DFT (LDA) gives Sc3BTl in No. 221 a density of states N(E) averaged over approximately E_F ± 0.2 eV of 1.044 states/eV per atom.